Simulation summary

* SrCaYAgSe4 (space group P2/m): rev-vdW-DF2 orientationally averaged effective hole mass (harmonic average) 0.541 m₀, largest normal-mode wavenumber at the simulation cell's Brillouin-zone center 230.6 1/cm
* Cu2 S1 Se1 Si1 Te1 (space group P2₁): r2SCAN orientationally averaged effective hole mass (harmonic average) 0.609 m₀
* GaB4P4Sb (space group I-4): LDA orientationally averaged effective hole mass (harmonic average) 0.365 m₀
* Mg2GeO4 (space group P-3m1): r2SCAN orientationally averaged effective hole mass (harmonic average) 9.294 m₀, largest normal-mode wavenumber at the simulation cell's Brillouin-zone center 800.9 1/cm